DFT results

a-In-Zn-O (cation ratio In:Zn = 1:2), O atom (neighbours Zn at 2.02 Å (which has 4 O), Zn at 2.06 Å (4 O), Zn at 2.09 Å (4 O), In at 2.12 Å (5 O); 2.34 Å from the defect) at an O vacancy (charge +2; the missing O was bonded to 3 In and 2 Zn; nearest metals Zn at 2.2 Å, In at 2.4 Å, In at 2.4 Å, Zn at 2.4 Å and In at 2.6 Å) / LAK with a full core hole on r2SCAN geometries (remark: such values missed their lab check; a learned potential made the glass) / O K-edge absorption onset shift relative to the same atom without the defect 0.34 eV / change in oxygen K-edge X-ray absorption centroid energy from that of the same atom without the defect -0.25 eV
clean Si(001) 2×1 surface terminated by two atomic layers of Ge, reaction SiH3CH3(g) → SiH2CH3* + H* (dissociative adsorption) at the two atoms of one dimer (bare Ge and bare Ge), 2.36 nm² cell / r2SCAN+rVV10 (remark: not checked against measurements) / adsorption energy before reaction (negative if bound) -0.48 eV / reaction energy ΔE, separated reactants → product -1.59 eV
4H-silicon carbide, vacancy on the carbon sublattice neighboring vanadium at the silicon position, 4H polytype, charge +1, spin 1, on the hexagonal site of C and the hexagonal site of Si, about C3v symmetry, nucleus: Si with 4 C at 1.86 to 1.90 Å, 3.09 Å from the atom with the most spin, mean of 6 alike / r2SCAN on HSE06 geometries / ∫(ρ↑ − ρ↓) dV over the atom's Voronoi cell 0.008 electrons
reaction Co(EtCp)2* → Co(cyclo[C(CHCH3)CHCHCHCH])(EtCp)* + H* on Si-terminated CoSi2(111) precovered with 4.0 CH3 per nm², 1.49 nm² cell / rev-vdW-DF2 (remark: this method missed its lab check on clean surfaces' barriers; any barrier to entering the layer is left out) / apparent activation barrier, referenced to the gas-phase reactant -0.13 eV
HOCl + GeH2(OH)(SiH3) → HCl + GeH2(OH)(OSiH3) (in water), undissociated molecules at 1 mol/L in pure water, no explicit solvent / PBE0-D3(BJ)/SMD//B3LYP-D4 (remark: checked against only a few measurements) / ΔG_rxn at 25 °C -346.5 kJ/mol
reaction 11/3 Ni2Al3(s) + Ni(tmeda)Cl2(g) → 25/3 NiAl(s) + 2 AlN(s) + 2 C(s) + 1/3 [AlCl3]2(g) + 4 CH4(g), tmeda: tetramethylethylenediamine / r2SCAN+rVV10//rev-vdW-DF2 (remark: this method missed its lab check, putting depositions too far uphill) / ZPE-uncorrected reaction energy (electronic energies only) -9.63 eV / reaction free energy at 200 °C with each gas at 1 bar -12.44 eV / reaction free energy at 300 °C with each gas at 1 bar -12.93 eV / reaction free energy at 400 °C with each gas at 1 bar -13.41 eV
Al4Sb3As in P-43m, phosphorus at the aluminum position (P_Al), an ordered alloy / HSE / lowest stable net charge 0.00 e
beta-silicon nitride, silicon-hafnium pair (Si_N–Hf_Si), charge 0, spin 1/2, on the N site with 3 Si at a mean 1.74 Å, about C1 symmetry, nucleus: Si with 4 N at 1.71 to 1.76 Å, 3.49 Å from the atom with the most spin / PBEsol on HSE06 geometries (remark: the isotropic part lacks core polarization) / ²⁹Si a_iso -12.0 MHz / anisotropic ²⁹Si hyperfine constant b (A∥ = a + 2b) -0.27 MHz
F diffusion within the Σ5 symmetric tilt grain boundary with (210) boundary plane and [001] tilt axis in fcc Rh / r²SCAN (remark: this method missed its lab check) / excess energy of F on a substitutional site over the most favorable F configuration there 0.07 eV / interstitial F energy relative to the most stable F site there 0.00 eV
bond scission of adsorbed CH3C(CH2)OH that gives CH3C(CH)OH* and H* on platinum (111) / harmonic transition-state theory on optB88-vdW//rev-vdW-DF2 (remark: the same calculation in rev-vdW-DF2 missed its lab check on barriers) / decadic logarithm of the forward rate coefficient in s⁻¹ at 200 °C 5.5 / decadic logarithm of the forward rate coefficient in s⁻¹ at 300 °C 6.8 / decadic logarithm of the forward rate coefficient in s⁻¹ at 400 °C 7.7 / 300 °C reverse rate constant per site at unit coverages, log10(k/s⁻¹) 6.4 / base-10 logarithm of the reactive sticking coefficient at 300 °C 0.0
amorphous phase of In-Ga-Zn-O with 1:1:2 cation stoichiometry, O atom (bonded to 2 In and 1 Ga at 1.86 to 2.11 Å), defect-free, quenched sample 7 / LAK on r2SCAN geometries (remark: such values missed their lab check; a learned potential made the glass) / C_Q(¹⁷O) 4.17 MHz
zinc-blende ZnS in F-43m, hydrogen-sodium pair (H_i–Na_Zn), in its lowest form at each charge / r²SCAN (remark: not checked against measurements) / lowest eigenvalue of the elastic dipole tensor in charge state 0 (positive for lattice expansion) 3.6 eV / P2 (q = 0), elastic dipole tensor eigenvalue with P1 ≤ P2 ≤ P3 (positive for expansion) 9.6 eV / P1 in the 0 charge state (elastic dipole principal values ordered P1 ≥ P2 ≥ P3, positive for dilatation of the crystal) 9.6 eV
the reaction SiH3N(CH3)2* → SiH2N(CH3)2* + H* on Si-terminated MnP-type RhSi(011) (axes b < a < c) precovered with 10.1 F per nm², 1.58 nm² cell / harmonic transition-state theory on optB88-vdW//rev-vdW-DF2 (remark: the same calculation in rev-vdW-DF2 missed its lab check on clean surfaces' barriers; the layer has a lower arrangement that the search missed; the surface itself rearranges; counts from the reactant's rearranged layer; may include a further rebuilding of the surface; any barrier to entering the layer is left out; may be too fast, as any rise to the separated fragments isn't counted) / log10 of the reactive sticking probability at 300 °C, assuming no blocking by the layer 0.0
IrF6 on H-precovered Ir(211) (5.5 H/nm²), 1.09 nm² cell / optB88-vdW//rev-vdW-DF2 (remark: the same calculation in rev-vdW-DF2 missed its lab check on clean surfaces) / energy of adsorption (negative = exothermic) -2.27 eV
wurtzite GaN in P63mc, B on Ga's site next to Ca on Ga's site, charge -1, Cs symmetry, local vibrational mode: the 6th highest of 8 found about its light atoms, in a phonon gap / r²SCAN (remark: its lab check passed, but had no case like this; the structure may be metastable in r2SCAN) / change in harmonic wavenumber when the defect's boron-11 atom is replaced by boron-10 5.1 cm^-1
hydroxylated β-Ga2O3(010), with 5.8 terminal OH and 5.8 bridging OH per nm², C atom (in C6H18HfN3; bonded to 3 H and N; one of 6 alike) of the adsorbed product of the step O-H* + Hf(NMe2)4 → O-Hf(NMe2)3* + HNMe2, coverage 0.73 per nm² / PBEsol ΔSCF on r2SCAN+rVV10 geometries (remark: not checked against measurements; the product may have lower forms) / core-level shift of C 1s, referenced to C bonded to 3 H and N in isolated Hf(NMe2)4, mean of 8 such atoms -0.86 eV